{"compound": "tetragonal CaOsPtSi2", "space_group": "I-4m2", "method": "DFT-PBEsol", "E_f [eV atom⁻¹]": -0.80}
{"compound": "tetragonal Cs2KZrOCl5", "space_group": "I4mm", "method": "DFT-PBEsol", "E_f [eV atom⁻¹]": -2.17}
{"compound": "monoclinic V10CuAg", "space_group": "C2/m", "method": "rMS-RPBEl", "remark": "doubtful: it includes the strain energy of another functional's geometry", "E_f [eV atom⁻¹]": 0.09}
{"compound": "tetragonal MoAgNi2", "space_group": "I-4m2", "method": "DFT-r2SCAN", "E_f [eV atom⁻¹]": 0.41}